{"compound": "AgGaGeSe4", "space_group": "I-4", "system": "(103)-oriented surface", "method": "r2SCAN+rVV10", "E_surf [J/m²]": 0.51}
{"compound": "CaTa3ON5", "space_group": "Iba2", "system": "(110)-oriented surface", "method": "r²SCAN", "E_surf [J/m²]": 1.50}
{"compound": "TeO2", "space_group": "Pbca", "system": "(001)-oriented surface", "method": "r2SCAN+rVV10", "E_surf [J/m²]": 0.26}
{"compound": "Ga2Se5", "space_group": "P21212", "system": "(010)-oriented surface", "method": "r²SCAN", "E_surf [J/m²]": 0.05}
{"compound": "Ga3AsS3", "space_group": "R3m", "system": "(10-14) surface", "method": "r2SCAN+rVV10", "E_surf [J/m²]": 0.70}
{"compound": "ErWB4", "space_group": "Cmmm", "system": "(110)-oriented surface", "method": "r²SCAN", "E_surf [J/m²]": 2.83}
{"compound": "Fe4CoNi2", "space_group": "R-3m", "system": "(20-25) surface", "method": "r²SCAN", "E_surf [J/m²]": 2.56}
{"compound": "CaPd", "space_group": "Cmcm", "system": "(010) surface", "method": "PBEsol", "E_surf [J/m²]": 0.59}
{"compound": "Hf2Zr2Os2PdPtSb4", "space_group": "C2", "system": "(13-1) surface", "method": "r²SCAN", "remark": "may be polar", "E_surf [J/m²]": 1.81}
{"compound": "ThS", "space_group": "P63/mmc", "system": "(10-12)-oriented surface", "method": "r²SCAN", "E_surf [J/m²]": 1.11}
{"compound": "OsBeSi", "space_group": "Fdd2", "system": "(101)-oriented surface", "method": "r²SCAN", "remark": "may be polar", "E_surf [J/m²]": 2.78}
{"compound": "Sc3Os2IrGe2B", "space_group": "Amm2", "system": "(100)-oriented surface", "method": "r²SCAN", "E_surf [J/m²]": 2.18}